Simulation summary

hydroxylated α-quartz SiO$_2$(0001) with 9.7 geminal silanols per nm², etch step (*O)2SiF(OH) + HCl(g) → (*O)SiClF(OH) + *OH (HCl breaking the Si-O back bond), lateral cell area of 1.44 nm² | r2SCAN+rVV10 | zero-point correction to the adsorption energy before reaction: 0.06 eV | zero-point correction to the reaction energy (from the separated reactants to the product): 0.13 eV
substitutional nitrogen impurity (N_O) in amorphous InGaZnO$_4$ prepared by melt quenching at 3 K/ps, fourfold-coordinated O site, originally 1.96 Å from Zn, 2.02 Å from Ga, 2.19 and 2.26 Å from two In, Fermi level at the bottom of the conduction band, ½N$_2$ and ½O$_2$ as references | DD-PBE0 (remark: a learned potential made the glass; not checked against measurements, and a related check on crystals missed; one site in one model) | formation energy (charge +1): 6.01 eV | formation energy (charge -1): 3.33 eV